Computed values

We ran HSE on a neutral vacancy on the silver sublattice in YPtAg$_{2}$ (space group I4/mmm) (36-atom cell, chemical potentials of the pure elements) (remark: doubtful: it includes the strain energy of another functional's geometry) and found that its formation energy is 0.8 eV.
We ran r2SCAN+rVV10 on LaY$_{5}$N$_{6}$ (space group C2/m) and found that its formation energy is -1.9 eV/atom.
When a ZrCuGa(11-20) slab (space group P-6m2) (thickness t = 8.3 Å) is calculated with HSE (remark: doubtful: the cells may differ in a second way, such as a distortion that only some of them made, so their differences needn't come from the stated change), the density of states within about 0.2 eV of the Fermi level is 0.634 states/eV per atom.
We ran GGA-PBEsol on the (100) surface of BaZn2InSn (space group P4/nmm) (7.0 Å film) and found that its surface energy is 0.8 J/m2.